DFT results

When V_P in LiBeP in P4/nmm, tetragonal (at the defect's most favorable μ limit) is calculated with r²SCAN with HSE06 band edges, the formation energy in the +3 charge state with the Fermi level at the valence band maximum is 1.59 eV, the formation energy in the +2 charge state with the Fermi level at the valence band maximum is 0.94 eV, the formation energy in the +1 charge state with the Fermi level at the valence band maximum is 0.62 eV and the formation energy in the 0 charge state with the Fermi level at the valence band maximum is 2.35 eV.

We ran r²SCAN with HSE06 band edges on Mg_Al in CuHg₂AlS₄ in I-4, tetragonal (at the defect's most favorable μ limit) and found that its formation energy in the +1 charge state with the Fermi level at the valence band maximum is 1.38 eV, its formation energy in the 0 charge state with the Fermi level at the valence band maximum is 1.16 eV and its formation energy in the -1 charge state with the Fermi level at the valence band maximum is 1.24 eV.